Simulation summary

Q: What does HSE06 hybrid DFT give for zinc-blende CdTe in F-43m?
A: The calculated band gap is 1.57 eV.
Experimentally, CdTe (F-43m) has a band gap of 1.5 eV (bulk).